Computed values

formula & symmetry & case & theory & remark & result \\
\hline
gaseous Al(N(CH3)2)2Br & - & 10 Pa in 100 Pa of N2 & unimolecular rate theory on CCSD(T)//PBE0-D3(BJ) & the same calculation in ωB97M-V missed its lab check on main-group rates & log10 of the total rate of unimolecular breakdown in one step, in s⁻¹, at 100 °C -11.7; log10 of the total rate of unimolecular breakdown in one step, in s⁻¹, at 200 °C -6.3; log10 of the total rate of unimolecular breakdown in one step, in s⁻¹, at 300 °C -2.8; log10 of the total rate of unimolecular breakdown in one step, in s⁻¹, at 400 °C -0.4; T(k_tot = 0.01 s⁻¹) for one-step unimolecular decomposition 330 °C \\
gaseous TiF4(CO) & - & name: carbonyltetrafluorotitanium & binary-encounter-Bethe (BEB) theory on Hartree-Fock orbitals with an ωB97M-V threshold & not checked against measurements; its ionization threshold is unsure; Hartree-Fock's electronic state may differ from DFT's & total electron ionization (EI) cross-section maximum 8.65 Å²; peak position of the electron-impact ionization cross section 121 eV \\
4H-SiC & P63mc & Y on C's site, 4H polytype, quasi-cubic (k) C site, charge +2, 1 unpaired electron, Y relaxed off the site, no free-carrier scattering, averaged over directions & HSE06 (partly with r2SCAN force constants) + T-matrix and Boltzmann transport & the same calculation in r2SCAN missed its lab check on dopants that give free carriers; the defect's scattering is probably a little low; leaves out scattering by the defect's spin or reorientation; rough, as it's largely extrapolated to long waves; from a small supercell, whose images affect the defect strongly & lattice thermal conductivity (LTC) with 1 × 10^21 defects/cm^3 at T = 300 K 40.6 W m⁻¹ K⁻¹ \\
unpassivated InP(110) surface & - & etch step NF3(g) → F (on 1 In) + NF2 (on 1 P) (NF3 breaking its N-F bond), 1.47 nm² cell & transition-state theory on RPBE//r2SCAN+rVV10 & not checked against measurements & log10 of the reaction rate per free site (s⁻¹) from the gas at 1 Torr and 25 °C -4.4; log10 of the reaction rate per free site (s⁻¹) from the gas at 1 Torr and 250 °C -1.5; log10 of the reaction rate per free site (s⁻¹) from the gas at 1 Torr and 600 °C 0.3 \\
clean Ru(0001) surface versus an a-SiO2 surface with 4.1 OH groups per nm² & - & initial uptake of (benzene)(1,3-cyclohexadiene)ruthenium after the inhibitor bis(dimethylamino)dimethylsilane (100 Pa; a full layer wherever it stays), precursor at 10 Pa & transition-state theory on optB88-vdW//r2SCAN+rVV10 (no better than guessing on published processes) & r2SCAN+rVV10 missed its lab check on sticking probabilities; first steps on ideal surfaces, not a film's selectivity; one patch of a glass that a learned potential made; the limits are for a further step that takes 1 s or no time; the slab has a lower form; this approach missed its lab check on selectivity; uptake on Ru(0001) may be too high; uptake on SiO2 is rough & lower bound on the base-10 logarithm of the uptake rate on Ru(0001) relative to SiO2 at 150 °C 11.8; lower bound on the base-10 logarithm of the uptake rate on Ru(0001) relative to SiO2 at 250 °C 9.6; lower bound on the base-10 logarithm of the uptake rate on Ru(0001) relative to SiO2 at 350 °C 8.1; upper limit of the log10 uptake-rate ratio Ru(0001)/SiO2 at 150 °C 16.9; upper limit of the log10 uptake-rate ratio Ru(0001)/SiO2 at 250 °C 16.3; upper limit of the log10 uptake-rate ratio Ru(0001)/SiO2 at 350 °C 16.0 \\
cleavage of hydrogen from surface-bound C2H4, with CH2CH and H both staying adsorbed, on tetragonal WSi2(112) terminated by silicon & - & - & RPBE//rev-vdW-DF2 & - & activation energy from the adsorbed reactant 1.32 eV; apparent activation barrier, referenced to the gas-phase reactant 0.54 eV \\
Al2O3 (amorphous, bare surface) & - & reaction MoOCl4 → MoOCl3* + Cl*, 1.11 nm² cell & HSE06-D3(BJ)//r2SCAN+rVV10 & not checked against measurements; one patch of a glass that a learned potential made & reaction energy before product desorption, relative to the separated reactants, with the surface annealed -3.29 eV \\
ZrAl & Cmcm & vacant zirconium site (Va_Zr) & PBEsol + dilute-defect thermodynamics & not checked against measurements & effective defect formation energy in the stoichiometric compound at low temperature 2.99 eV \\